W₂CrS₄Se₂ (space group P3m1), neutral Crᵢ center, 36-atom supercell, referenced to the pure elements | LDA (remark: doubtful: it includes the strain energy of another functional's geometry) | formation energy 2.84 eV
brownmillerite-type Sr₂MnGaO₅, neutral Gaᵢ center, 36-atom supercell, referenced to the pure elements | r2SCAN | formation energy 2.28 eV
HfMnO₄ (space group P2/c), neutral V_Mn center, 24-atom supercell, referenced to the pure elements | revTPSS (remark: not the ground state; doubtful: it includes the strain energy of another functional's geometry) | formation energy 9.37 eV
CaMgSc₄O₈ (space group R3m), neutral V_O center (next to 4 Sc), 28-atom supercell, referenced to the pure elements | MACE-MPA-0 (machine-learned potential) | formation energy 7.16 eV
Ag₇Al (space group P1̄), neutral Nᵢ center, 24-atom simulation cell, Ag-rich chemical potentials | r2SCAN+rVV10 | formation energy 1.70 eV
Cs₂LaLuS₄ (space group P3̄m1), neutral V_La center, 32-atom supercell, referenced to the pure elements | r2SCAN+rVV10 | formation energy 10.74 eV
InGaN₂ (space group Amm2), neutral In_Ga center (site 1 of 2), 32-atom supercell, referenced to the pure elements | PET-OMat-S+D3(BJ) (machine-learned potential) | formation energy 1.14 eV
Mg12In3Bi (space group P4/mmm), neutral Bi-on-Mg antisite (site 5 of 5), 32-atom cell, from the pure elements | LDA (remark: doubtful: it includes the strain energy of another functional's geometry) | formation energy 0.09 eV